Calculated properties

BAs in F-43m, cubic (under a constant hydrostatic pressure of 8 GPa, in tension along [100], other stresses relaxed, stress and strain counted from the hydrostatic state) was studied in DFT-r2SCAN, where its separation of the boron–arsenic neighbours most extended by the load at 0% applied tensile strain equals 2.037 Å, its separation of the boron–arsenic neighbours most extended by the load at 1% applied tensile strain equals 2.041 Å, its separation of the boron–arsenic neighbours most extended by the load at 2.5% applied tensile strain equals 2.047 Å, its separation of the boron–arsenic neighbours most extended by the load at 5% applied tensile strain equals 2.059 Å, its separation of the boron–arsenic neighbours most extended by the load at 7.5% applied tensile strain equals 2.072 Å and its separation of the boron–arsenic neighbours most extended by the load at 10% applied tensile strain equals 2.086 Å.